Simulation summary

When SiC (carborundum) [P6$_{3}$mc] (4H polytype, in uniaxial strain normal to (10-10), lateral lattice held) is calculated with r²SCAN, the length of the most stretched Si–C bond at 15% tensile strain is 2.154 Å, the length of the most stretched Si–C bond at 16.8% tensile strain is 2.213 Å, the length of the most stretched Si–C bond at 18% tensile strain is 2.262 Å, the length of the most stretched Si–C bond at 19.5% tensile strain is 2.320 Å and the length of the most stretched Si–C bond at 21% tensile strain is 2.413 Å.